Calculated properties

r2SCAN+rVV10 predicts that rhombohedral MnBi₃Na₄Se₈ (R-3m) has a magnetization of 0.12 T and a P(E_F) of 100 %. DFT (r2SCAN) predicts that monoclinic IrAg₂F₆ (C2/m) has a magnetization of 0.088 T. DFT (r2SCAN) gives monoclinic Sc₇Ba₇F₃₄ (C2/m) a magnetization of 0.015 T. DFT (r2SCAN) gives tetragonal RhFe₄ (I4/m) a magnetization of 2.29 T and a P(E_F) of -40 %. Experimentally, Fe0.8Rh0.2 (alloy) has a saturation moment per atom of 2.42 μB. r2SCAN+rVV10 gives trigonal NpLiKCl₆ (P-31c) a magnetization of 0.14 T. r2SCAN+U gives trigonal TaCrLaO₆ (P-31c) a magnetization of 0.20 T. DFT (r2SCAN) gives tetragonal Np₂Ba₃N₆ (I4/mmm) a magnetization of 0.024 T and a P(E_F) of 6 %. r2SCAN+U predicts that tetragonal CrCoCuO₄ (P4₁22) has a magnetization of 0.65 T. r2SCAN+rVV10 gives CsKUS3 (C2/c) a magnetization of 0.12 T. DFT (r2SCAN) gives La4PtSn3 (Pmm2) a magnetization of 0.017 T and a P(E_F) of 3 %. r2SCAN+U gives tetragonal MnBiO₄ (I4₁/amd) a magnetization of 0.28 T. DFT (r2SCAN) predicts that tetragonal Fe₃Si (I4/mmm) has a magnetization of 1.87 T and a P(E_F) of -25 %. Measurements on Fe3Si (Fm-3m) find a saturation magnetisation of 1.24 T. DFT (r2SCAN) gives tetragonal Mn₄Ti₅Zr (P4/mmm) a magnetization of 0.19 T and a P(E_F) of -45 %. DFT (r2SCAN) predicts that orthorhombic FeSc₆P₂ (Pmc2₁) has a magnetization of 0.16 T and a P(E_F) of 35 %. r2SCAN+U gives triclinic VSc₂CaO₆ (P1) a magnetization of 0.099 T. r2SCAN+U predicts that rhombohedral InNiO₃ (R3c) has a magnetization of 0.22 T and a P(E_F) of 100 %. r2SCAN+rVV10 predicts that rhombohedral NpU₃Rb₃S₈ (R-3m) has a magnetization of 0.31 T and a P(E_F) of 100 %. DFT (r2SCAN) gives orthorhombic UCoS₃ (Pnma) a magnetization of 0.39 T and a P(E_F) of 100 %. r2SCAN+U predicts that ZnMnTi(PO4)3 (Cc) has a magnetization of 0.22 T. DFT (r2SCAN) predicts that cubic NiCoTi₄ (F-43m) has a magnetization of 0.091 T and a P(E_F) of 19 %. DFT (r2SCAN) gives monoclinic Cd₂CuTl₃F₉ (C2/m) a magnetization of 0.049 T. DFT (r2SCAN) predicts that KEu4F10 (I4/m) has a magnetization of 1.30 T and a P(E_F) of 100 %. DFT (r2SCAN) gives CuCoCr4S8 (F-43m) a magnetization of 0.40 T and a P(E_F) of 76 %. DFT (r2SCAN) gives orthorhombic Fe₂MgSc₆ (Immm) a magnetization of 0.11 T and a P(E_F) of -12 %. r2SCAN+U predicts that cubic Ni₄Cu₃YO₁₂ (Im-3) has a magnetization of 0.25 T and a P(E_F) of 100 %. r2SCAN+rVV10 predicts that tetragonal ScBaP (P4/nmm) has a magnetization of 0.012 T and a P(E_F) of 19 %. DFT (r2SCAN) gives orthorhombic Ga₆Fe₆Lu (Immm) a magnetization of 0.83 T and a P(E_F) of 52 %. DFT (r2SCAN) gives monoclinic EuRb₃F₇ (Cm) a magnetization of 0.25 T. r2SCAN+U gives rhombohedral V₃CrZn₂O₈ (R-3) a magnetization of 0.24 T. DFT (r2SCAN) gives tetragonal AlIn₃Y₁₂ (P4/mmm) a magnetization of 0.17 T and a P(E_F) of 46 %. DFT (r2SCAN) predicts that hexagonal Ni₅Eu (P6/mmm) has a magnetization of 0.62 T and a P(E_F) of 83 %. r2SCAN+U predicts that monoclinic MnBi₂₅O₄₀ (C2) has a magnetization of 0.021 T.